Crystal, Space group, System, Theory, Remark, Result
aluminum, Fm-3m, "W randomly substituted for Al, mean over directions with stationary atoms, 12.0 defects for every 100 sites of the host lattice", r2SCAN + Kubo-Greenwood on PBEsol geometries, -, residual resistivity ρ0 89.6 μΩ cm; concentration-normalised residual resistivity of the defects 7.5 μΩ cm per % of sites
the aqueous cleavage of the Al-O bond of Al(OH)F(H2O)-OAl(OH)2(H2O) (a cluster model of Al2O3) by HF, -, "3 further explicit waters, etchant at 1 mol/L, a path on which the metal first binds the new group", ωB97M-V/SMD//B3LYP-D4, "this method missed its lab check; the change with temperature is unreliable; the metal has fewer neighbors than in many solids, so may react far more easily than its film; the metal may hold too few waters; ωB97M-V's barriers on metals are below measured ones; forms with a further bridge, which can be much lower, were left out", ΔG‡ at 80 °C (maximum rise in G from the reactants or any prior minimum) 51.0 kJ mol⁻¹; per-bond log10 TST rate (rate in s⁻¹) for 1 M etchant at T = 80 °C 5.3
abstraction reaction InCl3 + GeH3 → InCl2 + GeH3Cl in the gas phase, -, -, transition-state theory with Eckart tunneling on r2SCAN-D4//ωB97X-D3(BJ), "overstated, as the saddle lies below the reactants", log10 of the bimolecular rate constant in cm³/(molecule·s) at 100 °C (high-pressure limit) -10.8; log10 of the bimolecular rate constant in cm³/(molecule·s) at 200 °C (high-pressure limit) -11.3; log10 of the bimolecular rate constant in cm³/(molecule·s) at 300 °C (high-pressure limit) -11.6; log10 of the bimolecular rate constant in cm³/(molecule·s) at 400 °C (high-pressure limit) -11.8
Al(hfac)I2 adsorbed on Al/Cu-terminated η2-CuAl(001) (axes b < c < a), -, hfac: hexafluoroacetylacetonate, rev-vdW-DF2, this method missed its lab check on binding energies, "harmonic ΔG_ads at 200 °C, 10 Pa -1.44 eV; harmonic ΔG_ads at 300 °C, 10 Pa -1.13 eV; harmonic ΔG_ads at 400 °C, 10 Pa -0.81 eV"
HZO, Pc, "(La_Hf + F_O) complex, polar o-phase, (001) planes stacked Hf/Zr/Hf/Zr, q = 0, O site with 2 × d(Hf–O) of 2.04–2.13 Å and 1 × d(Zr–O) of 2.17 Å", DFT (r2SCAN), -, "Q_O (Bader, single atom at r = 3.9 Å from the defect centre) -1.32 e; average net Bader charge of 2 oxygen atoms at a distance of 4.9 Å from the defect centre -1.33 e"
"Sn(NMe2)4 adsorbed on aminated monoclinic HfO2(001), with 3.8 bridging NH2 and 3.8 bridging OH per nm²", -, molecularly adsorbed at 0.95 per nm², r2SCAN+rVV10, "not checked against measurements; the surface is metastable, as it has a lower form; at best metastable, as a reacted form is lower in r2SCAN+rVV10", adsorption energy (negative if bound) -1.30 eV
"diffusion of P along the Mo(110)–TiN(111) coincidence boundary, TiN being Ti-terminated", -, "14:13 lattice match, 0.8° rotation, strains of 0.2% and -2.7% in TiN", DFT (r2SCAN), this method missed its lab check; an idealized interface, ΔE for moving the solute from its most stable bulk Mo site to the segregation site (negative = downhill) -0.90 eV
"a 6-atom Ti cluster on Si(111), with one CH3 on each top Si atom", -, "lowest form found, unreacted with the surface", rev-vdW-DF2, the same calculation in r2SCAN+rVV10 missed its lab check; may include a change of the surface itself; includes a change of depth between the clusters; rests on an intact structure that is metastable against reacting with the surface, splitting energy into 4-atom + 2-atom adsorbed clusters 3.79 eV
interstitial H near the interface of amorphous Al2O3 on amorphous SiO2, -, "1.5 Å into the amorphous Al2O3 from interface 1, bonded to 1 O at charge +1, bonded to 2 Al at charge -1", hybrid DFT (HSE06), one site in one model; shallow levels aren't counted; its depth differs with its charge, stable charge state at the a-Al2O3 VBM 1 e; thermodynamically stable charge state for EF at the a-Al2O3 CBM -1 e
BF3 on C-type (bixbyite) In2O3(111) after fluorination to 3.4 bridging F per square nanometre, -, molecularly adsorbed at 0.56 per nm², r2SCAN+rVV10, -, "Bader charge on the adsorbate (net, positive for electron loss) -0.02 e; vacuum-level change caused by the adsorbate 0.36 eV"
CH3OH adsorbed on Al-terminated NiAl(100), -, -, optB88-vdW//rev-vdW-DF2, the same calculation in rev-vdW-DF2 missed its lab check on binding energies, "harmonic ΔG_ads at 200 °C, 10 Pa 0.13 eV; harmonic ΔG_ads at 300 °C, 10 Pa 0.37 eV; harmonic ΔG_ads at 400 °C, 10 Pa 0.60 eV"
hydroxylated (-111) surface of monoclinic ZrO2 with 4.5 bridging OH groups per nm², -, "surface O atom (bonded to H and Zr, and to Si of the adsorbate; 0.4 Å above the adsorbate-free surface's top heavy atom) beside intact adsorbed SiF4, coverage 0.75 × 10¹⁴ cm⁻²", r2SCAN on r2SCAN+rVV10 geometries, a bond of the surface opens, ground-state q_Bader(O) -1.41 e; atoms-in-molecules (AIM) charge on O with the core vacancy present and its charge counted -0.85 e
am-Al2O3 with a surface OH concentration of 7.2 per nm², -, "C atom (bonded to 2 H, C and Si) of intact adsorbed (3-aminopropyl)triethoxysilane, coverage 0.45 × 10¹⁴ cm⁻²", PBEsol ΔSCF on r2SCAN+rVV10 geometries, "its lab check passed, but had no case like this; one small patch, and a learned potential made the glass; the surface is metastable, as it has a lower form", "C 1s binding energy (referenced to the vacuum level of the adsorbate-free surface, calibrated to one measured line) 289.57 eV"
Al(C2H5)3 adsorbed on Al-terminated γ-TiAl(110) precovered with 6.6 C2H5 per nm², -, cell cross-section 1.37 nm^2, optB88-vdW//rev-vdW-DF2, the same calculation in rev-vdW-DF2 missed its lab check on clean surfaces; the surface itself rearranges; an adsorbed state may be short-lived; may include a further rebuilding of the surface, adsorption energy E_ads (negative = bound) -0.90 eV
Ta54N36O10 (amorphous), -, quenched from the melt, DFT (PBEsol), a learned potential made the glass, mass density 13.3 g/cm³
beta-Si3N4, P63/m, "Ir on Si's site, charge 0, spin 1/2, about Cs symmetry, nucleus: N with 3 Si at 1.72 Å, 4.41 Å from the atom with the most spin", hybrid DFT (HSE06), -, ¹⁴N isotropic hyperfine coupling constant 3.74 MHz; nitrogen-14 anisotropic hyperfine parameter (A∥ − a)/2 0.83 MHz; ¹⁴N NQCC -2.23 MHz; η 0.22; spin density integrated over the atom's Voronoi cell 0.015 electrons; spin-up minus spin-down s occupation in the atom's PAW sphere 0.001 electrons
extra ruthenium atom in porous organosilicate glass (SiCOH) with a 2:3 methyl-to-Si ratio, -, "charge: 0, configurational average over supercells", r2SCAN+rVV10 on r2SCAN geometries, not checked against measurements; the glass is a bond-switching model; an electronic state is unsure; a saddle is unconfirmed; a lower path may be missing, Em for migration 10 Å away from the lowest-energy site 2.27 eV
polar orthorhombic Hf0.75Zr0.25O2 (space group 29) with a cation-site Ti fraction of 6.25%, -, "unstressed, one Hf23Zr7Ti2O64 SQS, uniform polarization inversion, polar → tetragonal → reversed polar", DFT (PBEsol), the same calculation in r2SCAN+rVV10 missed its lab check; real films switch at far lower fields, "ideal coercive field from the steepest point of the switching energy profile, forward 12.7 MV/cm; Ec (intrinsic, max. path slope, backward) 17.6 MV/cm"
FE Hf0.5Zr0.5O2(001) (Pca2_1) between Si-terminated CoSi2(001) plates with no voltage across them, -, "8 cation planes thick, ordered alloy, fluorite-type CoSi2 strained to fit the film, abrupt single-domain model, polarization counted from cubic fluorite, with 1/2 O added and 1/2 H added for each outermost cation at its top interface, polarized toward the top interface", r2SCAN+rVV10, not checked against measurements; the electrode is strained by up to 5.1%; an electrode reconstructed, film-center-to-bulk ratio of out-of-plane polarization 82 %
phosphorus on Si sites in the B20 CoSi(001) / N-terminated TiN(111) coincidence interface, -, "solute replacing Si, d = 1.7 Å from the interface plane, solute density 1/1.15 nm⁻², coincidence cell 6:15, twist 0°, ε(TiN) = 1.5%, -2.4%", DFT (r2SCAN), "not checked against measurements; an idealized interface, with no sites tried inside the TiN; r2SCAN probably overstates its magnetism; may not be fully relaxed; the host has moments that may be an artifact; the interface was relaxed in a higher electronic state", ΔE_seg from a substitutional site in bulk CoSi (negative = attractive) -0.54 eV
"AlN(000-1)-(2×2)-Al_ad, clean surface", -, "reaction N2H4(g) → N2H3* + H* (dissociative adsorption; N2H3 goes to the Al adatom and H to the N rest atom) at an adatom and the nearest rest atom (bare Al and bare N), periodic surface cell, 1.00 nm²", ωB97M-V//r2SCAN+rVV10, r2SCAN+rVV10 missed its lab check on barriers, "activation barrier from the adsorbed state 0.69 eV; TS energy vs. separated reactants -1.55 eV; Ea,rev 1.69 eV"
"GaN(10-10), clean surface", -, "band of the torsion of CH3 bonded to N (mixed with the skeletal bend at Ga bonded to four N; motion of the slab's own bonds; one mode per cell) at the reacting site after the step SiMe3(NMe2) → SiMe3* + NMe2*, supercell cross-section 1.0 nm²", r2SCAN+rVV10, "the product may have lower forms; less sure, as it couples to atoms that were held", ω_harm 312 cm^-1; harmonic frequency with H replaced by D 271 cm^-1
tetragonal strontium titanate, I4/mcm, "point defect Mn_Ti, charge -1, spin 2, about C1 symmetry, nucleus: O with 1 Ti at 1.93 Å, 1 Mn at 1.95 Å and 4 Sr at 2.62 to 2.87 Å, 1.95 Å from the atom with the most spin", hybrid DFT (HSE06), some of the distortion may be the host's own, ¹⁷O A_iso -2.49 MHz; ¹⁷O anisotropic hfi parameter (A∥ − a)/2 0.93 MHz; eQV_zz/h at the ¹⁷O nucleus -2.87 MHz; η 0.11; spin density integrated over the atom's Voronoi cell 0.025 electrons; spin-up minus spin-down s occupation in the atom's PAW sphere 0.001 electrons
amorphous InGaZnO4 with 6.9 OH per nm², -, "band of the Si-O stretch of OH bonded to Si (mixed with the Si-O stretch of O bonded to Ga and Si; one mode per cell) at the reacting site after the step O-Si(SiCl3)Cl2* + H2O → O-Si(SiCl3)Cl(OH)* + HCl (earlier: Si2Cl6 binds at O-H and loses Cl as HCl; SiCl3 = trichlorosilyl), 1.2 nm² cell", r2SCAN+rVV10, "such values missed their lab check in r2SCAN+rVV10; one small patch, and a learned potential made the glass; the product may have lower forms", ω_harm 936 cm^-1; harmonic frequency with H replaced by D 938 cm^-1
Os2Al3, I4/mmm, "free-standing [100] NW (diameter 0.63 nm), 7 atoms/cell, cell formula Al4Os3", DFT (r2SCAN), "this method missed its lab check on elements' work functions; magnetic here, unlike the bulk, perhaps spuriously", work function Φ 4.06 eV
non-crystalline Ga-Zn oxide of metal composition Ga:Zn = 5:1, -, "O atom (bonded to 3 Ga; 3.61 Å from the defect) at an O vacancy (charge 0; the missing O was bonded to 3 Ga; nearest metals Ga at 1.4 Å, Ga at 1.6 Å, Ga at 2.0 Å, Ga at 2.8 Å and Zn at 3.1 Å)", DFT (r2SCAN), not checked against measurements; a learned potential made the glass; with the core hole its sign may differ, initial-state O 1s core-level binding energy shift relative to the O average in the defect-free film -0.07 eV; initial-state ΔBE(O 1s) vs. the same atom without the defect 0.03 eV
amorphous In-Ga-Zn oxide (In:Ga:Zn = 4:1:1), -, "In atom (bonded to 5 O; 3.78 Å from the defect) at interstitial H (charge -1; as H on metal; nearest metals Ga at 1.6 Å, In at 2.0 Å, In at 3.1 Å, In at 3.3 Å and In at 3.4 Å)", DFT (r2SCAN), "such values missed their lab check, which had only other elements; a learned potential made the glass; usually not the lowest form at this charge; includes a lasting rearrangement of the glass", ¹¹⁵In C_Q -173 MHz; quadrupole asymmetry parameter η 0.75
Sn solute at the Σ3 (112)[1-10] STGB in fcc Ir, -, "Ir substitutional site, 3.7 Å off the boundary plane, 1 solute/0.72 nm²", DFT (r2SCAN), this method missed its lab check, "ΔE_seg (bulk Ir substitutional reference, negative = exothermic segregation) -0.08 eV"
Al(Me-amd)(CH3)2 adsorbed on Al-terminated Ni2Al3(10-11), -, "Me-amd: N,N'-dimethylacetamidinate", rev-vdW-DF2, -, "d_min(N–Al), adsorbate N to surface Al 2.01 Å; d_min(C–Al), adsorbate C to surface Al 2.05 Å; largest Al-C bond length inside the adsorbate 2.47 Å; aluminum–nitrogen bond length in the adsorbate 1.98 Å; largest C-N bond length inside the adsorbate 1.56 Å; C-C bond length of the adsorbed species 1.52 Å"
FE Hf0.5Zr0.5O2(111) (Pca2_1) between (111)-oriented platinum plates with no voltage across them, -, "6 cation planes thick, ordered alloy, fcc Pt strained to fit the film, abrupt single-domain model, polarization counted from cubic fluorite, with 1 O removed for each outermost cation at its top interface, polarized toward the top interface, at the interface that the polarization points away from", r2SCAN+rVV10, not checked against measurements; an electrode reconstructed; the film became polar in the plane at an interface, height of the first electrode layer above the film's outermost cations 3.00 Å; first-layer buckling of the electrode 0.18 Å; σ_Bader (electrode half next to the interface) 0.06 e/nm²; Bader atomic charge averaged over the film's outermost O atoms -1.22 e; largest outward offset of the film's O from its terminal cation layer 1.06 Å
diamond (carbon), -, "point defect Mg_C, defect charge of -2", PBEsol (partly with r2SCAN force constants) + T-matrix, "not checked against measurements; from a small supercell, whose images affect the defect strongly", "frequency of the lowest phonon-scattering resonance, sharp or broad, determined from scattering phase shifts 9.2 THz"
zinc-blende gallium arsenide, -, "(H_i + Te_As) complex, charge 0, C3v symmetry, local vibrational mode: the highest of 2, mainly a stretch of Ga-H", DFT (r2SCAN), -, mode kinetic energy fraction on the defect H 0.99; vibration angle of the defect's H atom from a ⟨111⟩ direction 0 degrees